Calculations on titanium in an interstitial position (Ti_i) in hexagonal gallium(III) nitride (total magnetic moment 0 μB for q = +4 and 1 μB for q = +3) with DFT (r2SCAN) (remark: from an extrapolated curve; such barriers missed their lab check, and real ones can be far lower) yield a classical electron capture barrier at charge +4 from the configuration coordinate diagram of 0.73 eV.